PBEsol ΔSCF on HSE06 geometries gives a Ge atom (bonded to 2 Si at 2.41 to 2.53 Å and 1 Ge at 2.45 Å; 2.1 Å from the defect's centre; 6.3 Å into the Si0.5Ge0.5 from the interface) at a Ge vacancy (charge 0; 7.8 Å into the Si0.5Ge0.5 from the interface) in a stack of coherent epitaxial Si0.5Ge0.5 film on Si(001) (remark: atoms' shifts narrowly missed their lab check; one small model of the interface) a core-level Ge 2p binding-energy shift (relative to the mean line inside the Si0.5Ge0.5 without the defect) of -0.26 eV, an initial-state part of the Ge 2p shift (relative to the mean line inside the Si0.5Ge0.5 without the defect) of 0.03 eV and a final-state (screening) part of the Ge 2p shift (relative to the mean line inside the Si0.5Ge0.5 without the defect) of -0.29 eV. r²SCAN+rVV10 predicts that the reaction InMe3 → InMe2* + Me* (dissociative adsorption) on uncovered rutile TiO2(110) (1.15 nm² surface cell) (remark: not checked against measurements; sensitive to the slab's thickness) has an adsorption energy before reaction (negative if bound) of -1.05 eV, a reaction energy (from the separated reactants to the product) of -1.30 eV and a reaction energy (from the separated reactants to the product, at the best site found) of -1.63 eV. rev-vdW-DF2//r²SCAN+rVV10 predicts that the etch step (*Ge)SiHF2 + HF(g) + H2O(g) → *GeH + H2O(g) + SiHF3(g) (HF breaking the last Si-Ge back bond, with H2O as the proton's relay) on hydrogen-terminated germanium (111) with one Ge-H bond per top-layer atom (1.25 nm² surface cell) (remark: r2SCAN+rVV10 missed its lab check on barriers; a lower path may exist; other bonds change too) has an activation barrier (from the adsorbed state) of 0.91 eV, a transition-state energy (relative to the separated reactants) of 0.18 eV and a reverse barrier (from the adsorbed products) of 1.63 eV. HSE06-D3//r²SCAN+rVV10 gives CoCp2 adsorbed on amorphous Al2O3 with 7.2 F per nm² (undissociated, 0.90 molecules/nm²) (remark: not checked against measurements; one small patch, and a learned potential made the glass; the surface is metastable, as it has a lower form) an adsorption energy (negative if bound) of -1.29 eV. r²SCAN+rVV10 predicts that the reaction Al-O + NH3 → Al-NH2 + H-O of one molecule with one Al-O bond in amorphous Al3O3N (at one 1.98 Å bond picked as typical, with the attacked Al bonded to 3 O and 2 N, and the leaving O to 3 Al at angles of 88° and 123° to the bond) (remark: a learned potential made the glass; other bonds change too) has a zero-point correction to the energy of the molecule beside the bond before it reacts (relative to the free gas and the empty glass) of 0.14 eV, a zero-point correction to the transition-state energy (relative to the free gas and the empty glass) of 0.04 eV and a zero-point correction to the reaction energy (from the free gas and the empty glass) of 0.17 eV. PBEsol on HSE06 geometries gives substitutional Ni on the Si site (Ni_Si) in zinc-blende Si0.5Ge0.5 (an ordered alloy, charge -2, spin 1, about C3v symmetry, nucleus: Si with 4 Ge at 2.40 Å, 7.84 Å from the atom with the most spin, mean of 6 alike) (remark: not a gapped ground state in this method; the isotropic part lacks core polarization) an isotropic ²⁹Si hyperfine coupling a of -4.08 MHz and an axial ²⁹Si hyperfine coupling b (A∥ = a + 2b) of -0.93 MHz. RPBE//r²SCAN+rVV10 gives the reaction O-H* + O-Hf(OtBu)3* → (O)2Hf(OtBu)2* + tBuOH (later ligand exchange; following O-H* + Hf(OtBu)4 → O-Hf(OtBu)3* + tBuOH; the grafted Hf is bonded to two O of the surface) on m-HfO2(-111) surface with mixed hydroxylation, 2.3 bridging and 2.3 terminal OH per nm² (1.31 nm² surface cell) (remark: not checked against measurements) a reaction energy (to the separated products, at the best site found) of 0.29 eV. r²SCAN+rVV10 predicts that Zn/Zr co-substituted wurtzite AlN with cation-site fractions of 8.33% Zn and 8.33% Zr (film orientation (0001), +3% biaxial strain, single quasi-random Al40Zn4Zr4N48 supercell, lowest unconstrained path located for switching 48 formula units) has a volume per cation site (at the transition state) of 22.48 Å³, a c/a ratio (at the transition state) of 1.499 and a calculated band gap (at the transition state) of 2.52 eV.